Calculations on LuSi (Cmcm) (0.2 at.% excess Si) with RPBE + dilute-defect thermodynamics (remark: the same calculation in r2SCAN missed its lab check on diffusion in compounds) yield an apparent activation energy for a-axis diffusion by the Lu vacancy mechanism at 300 °C, vacancy formation plus migration of 2.72 eV, an apparent a-axis diffusion activation energy at 300 °C, Lu antisite–vacancy complex mechanism, formation plus migration of 11.65 eV, a total effective diffusion barrier (formation + migration) for Lu_i along [100] at 300 °C of 8.61 eV and a total effective diffusion barrier (formation + migration) for Si_i along [100] at 300 °C of 3.24 eV.